Calculated properties

TiSi3O8 (R-3m), R-3m order with 50% unlike pairs | PBE | energy relative to the R3m ordering with 50% unlike pairs: 0.055 meV per atom